{"compound": "diamond cubic silicon", "system": "iridium at a substitutional site, net spin 1 μB at charge 0 and 0 μB at charge -1", "method": "HISS", "remark": "from an extrapolated curve; such barriers missed their lab check, and real ones can be far lower", "classical capture barrier from the configuration-coordinate curves (electron capture at charge 0) [eV]": 0.02}
{"compound": "α-quartz silica", "space_group": "P3221", "system": "oxygen vacancy defect paired with a germanium atom occupying a silicon lattice site, net spin 0 μB at charge +2 and 1 μB at charge +1", "method": "HSE06 hybrid DFT", "remark": "one charge is never the lowest (negative U); an unsure charge correction; the carrier changes its orbital on the way; one vibration describes it poorly; such barriers missed their lab check, and real ones can be far lower", "classical capture barrier from the configuration-coordinate curves (hole capture at charge +1) [eV]": 0.01, "Marcus capture barrier (hole capture at charge +1) [eV]": 0.01}
{"compound": "monoclinic HfO2", "space_group": "P21/c", "system": "C on O's site next to Sn on Hf's site, on the O site with 4 Hf neighbours at a mean 2.20 Å, net spin 1 μB at charge -1 and 0 μB at charge -2", "method": "HISS", "remark": "one charge is never the lowest (negative U); the host also self-traps holes; from an extrapolated curve; such barriers missed their lab check, and real ones can be far lower", "classical capture barrier from the configuration-coordinate curves (hole capture at charge -2) [eV]": 1.83}
{"compound": "2H-aluminum nitride", "system": "tantalum atom occupying an aluminum lattice site, net spin 1 μB at charge +1 and 2 μB at charge 0", "method": "HSE06 hybrid DFT", "remark": "from an extrapolated curve; such barriers missed their lab check, and real ones can be far lower", "classical capture barrier from the configuration-coordinate curves (electron capture at charge +1) [eV]": 0.25}
{"compound": "anatase titanium dioxide", "space_group": "I41/amd", "system": "nitrogen atom occupying an oxygen lattice site, net spin 2 μB at charge +3 and 1 μB at charge +2, in a metastable form at charge +2", "method": "HSE06 hybrid DFT", "remark": "one charge is never the lowest (negative U); from an extrapolated curve; such barriers missed their lab check, and real ones can be far lower", "classical capture barrier from the configuration-coordinate curves (electron capture at charge +3) [eV]": 0.01}
{"compound": "α-alumina", "system": "oxygen vacancy defect paired with a carbon atom occupying an aluminum lattice site, net spin 0 μB at charge +1 and 1 μB at charge 0, in a metastable form at charge +1", "method": "HSE06 hybrid DFT", "remark": "it has rearranged away from the named sites; one charge is never the lowest (negative U); such barriers missed their lab check, and real ones can be far lower", "classical capture barrier from the configuration-coordinate curves (electron capture at charge +1) [eV]": 0.88, "Marcus capture barrier (electron capture at charge +1) [eV]": 0.79, "classical capture barrier from the configuration-coordinate curves (hole capture at charge 0) [eV]": 0.88, "Marcus capture barrier (hole capture at charge 0) [eV]": 0.69}
{"compound": "bixbyite indium oxide", "space_group": "Ia-3", "system": "rhodium atom occupying an indium lattice site, on the In site with 6 O neighbours at a mean 2.18 Å, net spin 2 μB at charge +2 and 1 μB at charge +1", "method": "HSE06 hybrid DFT", "remark": "the carrier changes its orbital on the way; the host also self-traps holes; from an extrapolated curve; such barriers missed their lab check, and real ones can be far lower", "classical capture barrier from the configuration-coordinate curves (hole capture at charge +1) [eV]": 0.02}
{"compound": "β-gallium oxide", "space_group": "C2/m", "system": "hydrogen interstitial defect paired with a nitrogen atom occupying an oxygen lattice site, on the O site with 3 Ga neighbours at a mean 1.87 Å, net spin 0 μB at charge +2 and 1 μB at charge +1, in a metastable form at charge +1", "method": "DD-r2SCAN", "remark": "a lower electronic state was found; one charge is never the lowest (negative U); the pair isn't bound at some charges; the host also self-traps holes; such barriers missed their lab check, and real ones can be far lower", "classical capture barrier from the configuration-coordinate curves (hole capture at charge +1) [eV]": 0.14}